Calculated properties

SevenNet-0 (machine-learned potential) predicts that hexagonal Co2Al5 (space group P6_3/mmc) (+1.6% (11-20) biaxial strain) has an energy relative to the unstrained structure of 2.857 meV atom⁻¹ and an average in-plane stress (tensile positive) of 2.057 GPa.
GFN1-xTB (tight binding) gives orthorhombic Pb4SSeTe2 (space group Imma) (under +1.5% shear between [010] and [001]) an energy relative to the unstrained structure of 0.320 meV atom⁻¹ and a τ of 0.252 GPa.
SevenNet-l3i5 (machine-learned potential) predicts that monoclinic Sc2Fe2CoAl (space group C2/m) ((100)-plane biaxial strain: +2%, cell clamped out of plane) has an energy relative to the unstrained structure of 8.666 meV atom⁻¹ and an average in-plane stress (tensile positive) of 4.534 GPa.
r2SCAN gives tetragonal Pb4SnSe3Te2 (space group I4mm) (+2% (001) biaxial strain) an energy relative to the unstrained structure of 8.919 meV atom⁻¹ and an average in-plane stress (tensile positive) of 2.184 GPa.
HSE06 gives PtMn (space group P4/mmm) (+2.25% uniaxial strain along [100], other dimensions held) an energy relative to the unstrained structure of 6.028 meV atom⁻¹ and a tension-positive uniaxial stress of 5.354 GPa.
CHGNet 0.3.0 (machine-learned potential) gives tetragonal Hf2Ti3CN4 (space group I4mm) (-2% (110) biaxial strain) an energy relative to the unstrained structure of 9.619 meV atom⁻¹ and an average in-plane stress (tensile positive) of -7.502 GPa.
PET-OMAD-S+D3(BJ) (machine-learned potential) predicts that orthorhombic AgAlS2 (space group Pna2_1) (uniaxial strain ∥ [001]: -1.5%) has an energy relative to the unstrained structure of 1.121 meV atom⁻¹ and a tension-positive uniaxial stress of -1.137 GPa.
PET-OMat-S (machine-learned potential) predicts that monoclinic Ga3AlN2As2 (space group Pm) (-2% (001) biaxial strain) has an energy relative to the unstrained structure of 7.619 meV atom⁻¹ and an average in-plane stress (tensile positive) of -3.626 GPa.
CHGNet 0.3.0+D3(BJ) (machine-learned potential) predicts that orthorhombic Bi3NbO7 (space group C222_1) (+1.6% (010) biaxial strain) has an energy relative to the unstrained structure of 3.149 meV atom⁻¹ and an average in-plane stress (tensile positive) of 2.171 GPa.
PET-OMat-S (machine-learned potential) predicts that rhombohedral KAgCl3 (space group R-3c) (+0.8% (0001) biaxial strain) has an energy relative to the unstrained structure of 0.460 meV atom⁻¹ and an average in-plane stress (tensile positive) of 0.343 GPa.
MACE-MPA-0 (machine-learned potential) predicts that monoclinic Sr2MgGa2As4 (space group C2/m) (under +4.5% shear between [100] and [010]) has an energy relative to the unstrained structure of 3.006 meV atom⁻¹ and a τ of 0.886 GPa.
PET-MAD-S 1.6 (machine-learned potential) predicts that Zn2GaAl (space group C2/m) (+2.4% biaxial strain in the (001) plane) has an energy relative to the unstrained structure of 3.223 meV atom⁻¹ and an average in-plane stress (tensile positive) of 1.496 GPa.
EAM (force field) gives MoSi2-type Ti2Pd (space group I4/mmm) (+0.75% shear strain between [100] and [001]) an energy relative to the unstrained structure of 0.240 meV atom⁻¹ and a τ of 0.595 GPa.
PET-OMAD-S (machine-learned potential) predicts that Ge3Si2C (space group P3m1) (-3% uniaxial strain along [0001]) has an energy relative to the unstrained structure of 10.32 meV atom⁻¹ and a tension-positive uniaxial stress of -6.279 GPa.
PBEsol gives tetragonal LaCoGe (space group P4/nmm) ((001)-plane biaxial strain: -2.25%, cell clamped out of plane) (remark: doubtful) an energy relative to the unstrained structure of 12.92 meV atom⁻¹.
PET-OMAD-S (machine-learned potential) predicts that tetragonal Ni2B (space group I4/mcm) (under +4.5% shear between [001] and [100]) has an energy relative to the unstrained structure of 4.848 meV atom⁻¹ and a τ of 4.073 GPa.
MEAM (force field) gives tetragonal CrFe2Ni5 (space group I4/mmm) (-3% (001) biaxial strain) an energy relative to the unstrained structure of 17.19 meV atom⁻¹ and an average in-plane stress (tensile positive) of -8.318 GPa.
MACE-MPA-0 (machine-learned potential) gives B19 TiPd (space group Pmma) (+1% uniaxial strain along [001]) an energy relative to the unstrained structure of 0.729 meV atom⁻¹ and a tension-positive uniaxial stress of 1.504 GPa.
PET-MAD-S 1.6 (machine-learned potential) gives tetragonal OsSn2 (space group I4/mcm) (uniaxial strain ∥ [100]: +1.5%) an energy relative to the unstrained structure of 2.234 meV atom⁻¹ and a tension-positive uniaxial stress of 2.454 GPa.
PET-OMat-S (machine-learned potential) predicts that monoclinic Ge5Si3C6 (space group Cm) (-2% (001) biaxial strain) has an energy relative to the unstrained structure of 10.05 meV atom⁻¹ and an average in-plane stress (tensile positive) of -6.333 GPa.
PET-MAD-S 1.6 (machine-learned potential) gives rhombohedral ZnGaAsS (space group R3m) ((0001)-plane biaxial strain: +1.6%, cell clamped out of plane) an energy relative to the unstrained structure of 5.354 meV atom⁻¹ and an average in-plane stress (tensile positive) of 2.434 GPa.
PBEsol gives hexagonal Hg3S2Se (space group P6_3mc) (+1% (0001) biaxial strain) an energy relative to the unstrained structure of 1.429 meV atom⁻¹ and an average in-plane stress (tensile positive) of 0.888 GPa.
SevenNet-l3i5 (machine-learned potential) predicts that cubic Sc5AgS8 (space group F-43m) ((111)-plane biaxial strain: +1%, cell clamped out of plane) has an energy relative to the unstrained structure of 2.177 meV atom⁻¹ and an average in-plane stress (tensile positive) of 1.529 GPa.
PBEsol predicts that hexagonal Zr2PbP (space group P6_3/mmc) (-1% (10-10) biaxial strain) has an energy relative to the unstrained structure of 1.039 meV atom⁻¹ and an average in-plane stress (tensile positive) of -0.950 GPa.
PBEsol gives hexagonal Ag9InSn2 (space group P-6m2) (+3% (0001) biaxial strain) (remark: doubtful) an energy relative to the unstrained structure of 14.21 meV atom⁻¹.
r2SCAN gives tetragonal SrCu2O2 (space group I4_1/amd) (+0.5% (110) biaxial strain) an energy relative to the unstrained structure of 0.295 meV atom⁻¹ and an average in-plane stress (tensile positive) of 0.702 GPa.
PET-MAD-S 1.6 (machine-learned potential) gives orthorhombic Nb2VNi (space group Ama2) (uniaxial strain ∥ [010]: -1.6%) an energy relative to the unstrained structure of 1.771 meV atom⁻¹ and a tension-positive uniaxial stress of -2.408 GPa.
BEEF-vdW predicts that SrPd4O8 (space group R-3m) (+3% biaxial strain in the (0001) plane, other dimensions held) has an energy relative to the unstrained structure of 18.41 meV atom⁻¹ and an average in-plane stress (tensile positive) of 6.115 GPa.
PBEsol predicts that tetragonal Hf4CoP (space group P4/mcc) (uniaxial strain ∥ [001]: -2.25%) (remark: doubtful) has an energy relative to the unstrained structure of 5.344 meV atom⁻¹.
MACE-MPA-0 (machine-learned potential) predicts that tetragonal Pd7Al (space group I4/mmm) ((001)-plane biaxial strain: +1.6%, cell clamped out of plane) has an energy relative to the unstrained structure of 7.313 meV atom⁻¹ and an average in-plane stress (tensile positive) of 4.620 GPa.
AM05 predicts that orthorhombic Ag2SnS2Te (space group Cmc2_1) (uniaxial strain ∥ [100]: +1.5%) has an energy relative to the unstrained structure of 0.741 meV atom⁻¹ and a tension-positive uniaxial stress of 0.587 GPa.
PET-MAD-S 1.6 (machine-learned potential) predicts that monoclinic CdAl2O4 (space group P2_1/m) (-1% (001) biaxial strain) has an energy relative to the unstrained structure of 2.119 meV atom⁻¹ and an average in-plane stress (tensile positive) of -3.449 GPa.